Simulation summary

According to DFT-r2SCAN, Ca2Rh in Fm-3m has a mean on-site interatomic force constant (IFC) for Ca of 54 N/m and a mean on-site interatomic force constant (IFC) for Rh of 53 N/m.